DFT results

We ran GGA-PBEsol on Sc3In2N5 [Immm] (+3% biaxial strain in the (100) plane) and found that its lowest optical-branch frequency at the BZ center (negative for an imaginary mode) is 100.8 cm^-1.
We ran PET-OMat-S (machine-learned potential) on Ta4OsFe3 [P4/mmm] and found that its lowest optical-branch frequency at the BZ center (negative for an imaginary mode) is 98.54 cm^-1.
We ran PET-OMat-S (machine-learned potential) on orthorhombic Sm-Y-Mn-Sn compound Sm2YMn4Sn4 [Immm, no. 71] and found that its lowest optical-branch frequency at the BZ center (negative for an imaginary mode) is 42.94 cm^-1.
When half-Heusler BiNiY [F-43m, no. 216] (+1% (001) biaxial strain) is calculated with r²SCAN, the lowest optical-branch frequency at the BZ center (negative for an imaginary mode) is 141.2 cm^-1.
We ran MACE-MPA-0 (machine-learned potential) on monoclinic tin lead oxide (Sn3Pb5O8) [Cm, no. 8] and found that its lowest optical-branch frequency at the BZ center (negative for an imaginary mode) is -80.34 cm^-1.
We ran PET-OMat-S (machine-learned potential) on CsSnPBr6 [P312] and found that its lowest optical-branch frequency at the BZ center (negative for an imaginary mode) is -72.46 cm^-1.
When trigonal Fe-Pt-Ni compound Fe8PtNi [P3m1, no. 156] is calculated with PET-OMat-S (machine-learned potential), the lowest optical-branch frequency at the BZ center (negative for an imaginary mode) is 31.76 cm^-1.
When Rb2CdSiTe4 [I-42m] is calculated with PET-OMAD-S (machine-learned potential), the lowest optical-branch frequency at the BZ center (negative for an imaginary mode) is 36.14 cm^-1.
When Zn3Sn2Se2Te3 [C2/m] is calculated with GGA-PBEsol, the lowest optical-branch frequency at the BZ center (negative for an imaginary mode) is -78.38 cm^-1.
When orthorhombic chromium copper nitride (Cr2CuN) [Pmmn, no. 59] is calculated with PET-OMat-S (machine-learned potential), the lowest optical-branch frequency at the BZ center (negative for an imaginary mode) is -33.52 cm^-1.
We ran GFN1-xTB (tight binding) on tetragonal platinum(II) sulfide (-0.75% (001) biaxial strain) (remark: doubtful: it relaxed to a cell whose proportions differ from the given one's by over 8%) and found that its lowest optical-branch frequency at the BZ center (negative for an imaginary mode) is 75.46 cm^-1.
When tetragonal titanium nickel silicide (TiNi6Si) [P4/mmm, no. 123] is calculated with PET-OMat-S (machine-learned potential), the lowest optical-branch frequency at the BZ center (negative for an imaginary mode) is 147.5 cm^-1.
We ran SevenNet-0+D3(BJ) (machine-learned potential) on orthorhombic O8SiSnZr2 [Imm2, no. 44] and found that its lowest optical-branch frequency at the BZ center (negative for an imaginary mode) is 81.12 cm^-1.
We ran PET-OMat-S+D3(BJ) (machine-learned potential) on triclinic C16Cl8N2 [P-1, no. 2] and found that its lowest optical-branch frequency at the BZ center (negative for an imaginary mode) is 36.15 cm^-1.
When orthorhombic Al8P5Sb3 [Amm2, no. 38] is calculated with PET-OMat-S (machine-learned potential), the lowest optical-branch frequency at the BZ center (negative for an imaginary mode) is 49.11 cm^-1.
We ran GGA-PBEsol on tetragonal magnesium indium tin arsenide (MgInSnAs) [P4mm, no. 99] and found that its lowest optical-branch frequency at the BZ center (negative for an imaginary mode) is 38.69 cm^-1.
We ran DFT-LDA on hexagonal cesium zinc phosphide (CsZnP) [P-6m2, no. 187] and found that its lowest optical-branch frequency at the BZ center (negative for an imaginary mode) is 71.62 cm^-1.
When GeSi4C2 [R3m] is calculated with PET-OMAD-S (machine-learned potential), the lowest optical-branch frequency at the BZ center (negative for an imaginary mode) is 64.79 cm^-1.
When tetragonal Al2STe [P4/mmm, no. 123] is calculated with r²SCAN, the lowest optical-branch frequency at the BZ center (negative for an imaginary mode) is -211.5 cm^-1.
We ran MACE-MPA-0 (machine-learned potential) on tetragonal Ag2HgSbTe4 [I-42m, no. 121] and found that its lowest optical-branch frequency at the BZ center (negative for an imaginary mode) is 27.21 cm^-1.
We ran GGA-PBEsol on trigonal Al4As5B2P [P3m1, no. 156] and found that its lowest optical-branch frequency at the BZ center (negative for an imaginary mode) is 44.48 cm^-1.
When trigonal Ag-Hf-Rh compound Ag3HfRh8 [P3m1, no. 156] is calculated with PET-MAD-S 1.6 (machine-learned potential), the lowest optical-branch frequency at the BZ center (negative for an imaginary mode) is -50.91 cm^-1.
When oxammite (C2H10N2O5) (under an applied pressure of 4 GPa) is calculated with rVV10, the lowest optical-branch frequency at the BZ center (negative for an imaginary mode) is 70.53 cm^-1.
When La4NbSe2S [Fmmm] is calculated with SevenNet-l3i5 (machine-learned potential), the lowest optical-branch frequency at the BZ center (negative for an imaginary mode) is -68.23 cm^-1.